Simulation summary

According to PBE0, double perovskite La$_2$LiO$_6$Ta has a formation energy from the elements of -3.26 eV atom⁻¹.

At the r2SCAN level, B$_3$O$_6$Sc (C2) shows a static relative permittivity of 6.9.

As measured, ZnSnP2 (I-42d) has a band gap of 1.45 eV (chalcopyrite). At the HSE06 level, chalcopyrite zinc tin phosphide (I-42d) shows a calculated bandgap energy of 1.69 eV.

At the PBEsol level, a (231) slab of Ta-W compound Ta$_4$W (I4/m) shows a workfunction of 4.27 eV.

According to HSE06, lithium antimonate (Pnna) has a calculated min. direct gap of 4.28 eV.

According to r2SCAN+U, the (1-11) surface of angelellite (Fe4O3(AsO4)2) (P-1) has an E$_{surf}$ of 0.73 J/m².

At the r2SCAN level, the rubidium cadmium bromide Rb$_4$CdBr$_6$ (R-3c) shows a density ρ of 3.82 g/cm³, a formation energy with respect to competing phases of -13 meV per atom and a cohesion energy of 2.86 eV atom⁻¹.

According to r2SCAN, the Hf-Pd-Cu compound Hf$_4$PdCu (P4/mmm) has an incompressibility of 135 GPa.